DFT results

Th2FeS5 in C2/c, ferromagnetic (001) sheets with alternating magnetization by HSE06 hybrid DFT => magnetic moment 0.00 μB/atom